| formula | system | method | remark | result |
|---|---|---|---|---|
| Ag_2 cluster on α-Al₂O₃(0001) hydroxylated with 15.3 bridging OH per nm² | lowest total energy among the structures sampled, no cluster-surface reaction | r²SCAN+rVV10 | this method missed its lab check | binding energy per atom against isolated adatoms (positive if bound) 0.79 eV; energy to detach one atom as an isolated adatom 1.59 eV; energy per atom relative to the bulk metal 1.74 eV; binding energy per atom against free atoms (positive if bound) 1.44 eV |
| (510)[001] Σ13 symmetric tilt GB in CsCl-structured RhAl | - | RPBE | not checked against measurements | work of separation 3.13 J/m² |
| the reaction AlH(N(CH3)3)* → Al(N(CH3)3)* + H* on Mo(110) | - | harmonic transition-state theory on r²SCAN+rVV10//rev-vdW-DF2 | the same calculation in rev-vdW-DF2 missed its lab check on barriers | log10 of the forward rate constant in s⁻¹ (200 °C) 13.0; log10 of the forward rate constant in s⁻¹ (300 °C) 13.0; log10 of the forward rate constant in s⁻¹ (400 °C) 13.0; log10 of the backward rate constant in s⁻¹ (300 °C, per site at unit coverages) 11.0 |
| amorphous InGaZnO₄ | In atom (with a share of the trapped electrons; neighbours O at 2.11, 2.12, 2.26 and 2.41 Å; nearest metal Ga at 2.64 Å; 4.52 Å from the defect) at interstitial H (charge -1; as a hydroxyl; nearest metals Ga at 2.4 Å, Zn at 2.6 Å, In at 2.8 Å, Ga at 3.1 Å and Zn at 3.3 Å) | LAK ΔSCF on r²SCAN geometries | not checked against measurements; a learned potential made the glass; metals trap two of the electrons, and in HSE06 such forms are almost never as stable as charge +1; includes a lasting rearrangement of the glass; without the cell's charged background, about 0.2 eV higher per unit of positive charge | core-level In 3d binding-energy shift (relative to its element's mean in the defect-free film) -0.32 eV |